DFT results

fluorinated α-Al2O3(0001), with 15.3 F per nm², reaction Al(Me2amd)* + F* + H(Me2amd)(g) → Al(Me2amd)2* + HF(g) (Me2amd = N,N'-dimethylacetamidinate) at a top Al atom (originally bonded to 3 O and 3 F), 1.37 nm² cell | RPBE//r2SCAN+rVV10 (remark: not checked against measurements) | reaction energy of the ligand's uptake: 1.08 eV